Q: What does DFT-PBEsol give for Ca1 O6 Sn1 W1 (space group P312, #149)?
A: The volume per atom is 13.3 Å^3/atom.

Q: What does hybrid DFT (HSE06) give for Ag6 As1 P1 S8 (space group Pm, #6)?
A: The volume per atom is 22.5 Å^3/atom.

Q: What does hybrid DFT (HSE06) give for LaMn2Ge2N (space group Cmmm) (+1% biaxial strain in the (001) plane) (remark: doubtful: this method may have relaxed the cell to another structure than the given one)?
A: The volume per atom is 17.1 Å^3/atom.

Task: estimate the hybrid DFT (HSE06) result for LaGeAl3 (space group I4mm).
Answer: volume per atom 20.7 Å^3/atom

Task: estimate the SevenNet-l3i5 (machine-learned potential) result for Cu1 Sb1 Sn1 (space group P3m1, #156) (remark: doubtful: it relaxed to a cell whose proportions differ from the given one's by over 8%).
Answer: volume per atom 25.0 Å^3/atom

Q: What does r2SCAN+D4 give for Au1 Bi2 Ga1 (space group R3m, #160) (pressurized to 6 GPa)?
A: The volume per atom is 28.2 Å^3/atom.

Task: estimate the hybrid DFT (HSE06) result for Bi2 Eu1 Na3 S6 (space group C2/m, #12).
Answer: volume per atom 23.8 Å^3/atom

Q: What does DFT (r2SCAN) give for As1 Bi1 Ga1 In1 (space group I2₁2₁2₁, #24)?
A: The volume per atom is 30.0 Å^3/atom.